Computed values

barium bismuth scandium sulfide (Ba2BiScS5) [No. 36]
functional: DFT-HSE06
calculated band gap: 1.61 eV